Simulation summary

According to r²SCAN, barium fluoride (BaF) (space group R3̄m) has an electric field gradient (EFG) Vzz at fluorine nuclei of -0.65 ×10²¹ V/m² and an EFG asymmetry (F) of 0.00.
At the r²SCAN level, Au₃SiP₇ (space group P2₁/m) shows an electric field gradient (EFG) Vzz at silicon nuclei of -1.49 ×10²¹ V/m² and an EFG asymmetry (Si) of 0.79.
According to r²SCAN+U+rVV10, lead manganese tin bromide (Pb₂MnSnBr₈) (space group P2/m) has an electric field gradient (EFG) Vzz at lead nuclei of 4.27 ×10²¹ V/m², an EFG asymmetry (Pb) of 0.70, an electric field gradient (EFG) Vzz at manganese nuclei of -0.58 ×10²¹ V/m², an EFG asymmetry (Mn) of 0.99, a magnitude of the Mn quadrupole coupling constant of 4.66 MHz and a highest ν_NQR(Mn) of 1.24 MHz.
At the r²SCAN+rVV10 level, rubidium sodium iodide (Rb₂NaI₃) (space group Immm) shows an electric field gradient (EFG) Vzz at rubidium nuclei of 0.92 ×10²¹ V/m², an EFG asymmetry (Rb) of 0.69, a magnitude of the Rb quadrupole coupling constant of 2.96 MHz, a highest ν_NQR(Rb) of 1.59 MHz, an electric field gradient (EFG) Vzz at sodium nuclei of 0.41 ×10²¹ V/m² and an EFG asymmetry (Na) of 0.59.